Crystal, Space group, Case, Method, Ionization potential [eV]
(001) SnGe2O6 surface, C2/c, 8.0 Å thick film, PBE, 7.01